r²SCAN+rVV10 predicts that Th2ZrN3Br3 in Pmmn has a density of 7.00 g/cc, a ΔE vs. competing phases of 51 meV atom⁻¹ and a crystal binding energy relative to isolated atoms of 6.25 eV atom⁻¹.
r²SCAN+rVV10 with independent particles and HSE06's gap, where absorption reaches 1 per μm gives Cs2Au2BrCl5 in I4mm (remark: by direct transitions alone, 0.05 eV above the indirect gap) a threshold energy hν for an absorption coefficient of 1 per micron of 1.09 eV.
r²SCAN, of the electrons alone, at long wavelengths gives CsNaPb2Te3 in R3m a refr. index of 3.047 and a refractive index anisotropy (Δn) of 0.767.
r²SCAN predicts that KSbO2 in C2/c (remark: without LO-TO splitting) has a highest phonon wavenumber at q = 0 (without LO–TO splitting) of 613 1/cm.